Calculated properties

Calculations on a thin film exposing the (0001) face of bismuth (about 8 Å thick) with PBEsol (remark: doubtful) yield a work function φ of 4.22 eV.